First-principles data

Ru(10-10) + 9.8 O nm⁻² (terrace), etch step *RuO + *O → RuO2(g) (the Ru is an adatom, and takes O from the terrace), in-plane supercell area: 0.92 nm2 by r²SCAN+rVV10 (remark: a structure isn't fully relaxed; another form of the site takes a further ligand with no barrier; its electronic state is in doubt; r2SCAN+rVV10's magnetism here may be an artefact; the open-shell product is less sure) → zero-point energy correction to the reaction energy, products separated -0.05 eV
Ge(111) covered by 1 ML Br (one per top Ge atom), etch step (*Ge)2GeBr2 + H2O(g) → (*Ge)GeBr2(OH) + *GeH (H2O breaking the Ge-Ge back bond; once the site has reacted with 1 Br2), in-plane supercell area: 1.25 nm2 by r²SCAN+rVV10 (remark: an adsorbed atom starts beneath the surface; includes the strain of a crowded layer; other bonds change too) → ZPVE correction to ΔE_rxn (product relative to separated reactants) -0.02 eV